* Hf2S (#194), -2.4% strain along the [1-100] axis, no transverse cell relaxation: WC (remark: doubtful) density of states within about 0.2 eV of the Fermi level 0.510 states/eV per atom
* orthorhombic perovskite SnSrO3 (#62), [001], [010] shear strain component = +1.8%: rigid-ion Morse (force field) energy relative to the unstrained cell 1.210 meV/atom, shear stress 1.608 GPa
* U2PN2 (#164): SevenNet-0 (machine-learned potential) bulk modulus 143 GPa
* SnNiCo2 (#123), at the lattice parameters of Co2NiGa: DFT (PBEsol) lowest optical phonon at the zone centre (negative if imaginary) 168.3 cm⁻¹
* PbBaO2 (#123): HSE06 hybrid DFT bulk modulus 86 GPa
* SnNiMn (#194): DFT-LDA formation energy 0.0 eV/atom
* ordered Mg0.4Hg0.6Se0.2S0.2Te0.6 (#20): PBEsol+U (remark: doubtful: the gap is so narrow that the bands may be inverted) hole mass (harmonic mean over directions) 0.170 m_e
* Cd3GeS3Te (Amm2): OFR2 hole mass (harmonic mean over directions) 0.681 m_e, median energy of the optical transitions 4.049 eV
* BSb (#136): SOGGA11-X calculated smallest direct gap 2.987 eV
* SiO2 (#14), -1.5% isotropic strain within the (100) plane: DFT (PBEsol) calculated band gap 5.6 eV; vs experiment: unstrained SiO2 (phase not stated): band gap = 9.0 eV (300 K)
* WSrBa2Se6 (#12): HSE06 hybrid DFT volume 30 Å³/atom
* NbTl2O3F (#107), uniaxial [100] strain of -1.5%: DFT (PBEsol) (remark: doubtful) mean electron effective mass 0.44 m_e